Simulation summary

| Crystal | Space group | Case | Theory | Remark | Result | measured |
|---|---|---|---|---|---|---|
| rutile germanium oxide | - | input structure in space group 58, Pnnm | rigid-ion Morse (force field) | doubtful: it includes the strain energy of another functional's geometry | total energy with respect to the rutile-type structure -0.01 meV atom⁻¹ | - |
| rutile titanium(IV) oxide | - | - | TPSS | - | computed direct gap Eg,dir 1.919 eV | smallest direct gap = 3.2 eV (rutile) |
| Ti2NbVS8 | Pmmm | - | LDA | - | density of states within about 0.4 eV of the Fermi energy 0.509 states/eV per atom; maximum atom-resolved spin moment 0.000 μ_B | - |
| BaMg2Pb | P4/mmm | - | LDA | - | density of states within about 0.2 eV of the Fermi energy 0.673 states/eV per atom; average Fermi velocity 4.956 10⁵ m/s | - |
| MoZrTaS6 | - | nanosheet | r2SCAN | - | net magnetic moment μ 0.31 μ_B/atom | - |
| Ni2Cu3 | C2/m | (001) in-plane biaxial strain of +2%, no out-of-plane cell relaxation | EAM (force field) | - | elastic strain energy 9.477 meV atom⁻¹; average in-plane stress (σxx + σyy)/2 (tensile > 0) 6.173 GPa | - |
| MgZnO2 | R-3m | - | LDA | doubtful: it includes the strain energy of another functional's geometry | total energy with respect to the Pmc21 structure -6.76 meV atom⁻¹ | - |
| Ba3N | P63/mcm | +1% uniaxial strain along [0001] | PBE | - | mean transverse strain ε_trans -0.123 % | - |